Computed values

PBEsol predicts that In2AlBAs4 (Amm2) (+2.25% biaxial strain in the (001) plane) (remark: without LO-TO splitting) has a highest Γ-point phonon frequency of 516 cm-1.
HISS gives ordered Mg0.5Cd0.5SiP2 (I-4) a computed minimum direct energy gap of 2.389 eV.
HSE06 predicts that ScAg2GaS4 (I-4) has a lattice parameter along the a axis of 5.767 angstrom, a unit-cell parameter c of 11.13 angstrom, a ρ of 4.117 g/cc and an avg. NN distance r_NN of 2.380 angstrom.
PET-OMAD-S (machine-learned potential) predicts that ordered In0.25Ga0.75As0.5Sb0.5 (Amm2) (at 4 GPa) (remark: without LO-TO splitting) has a highest Γ-point phonon frequency of 253 cm-1.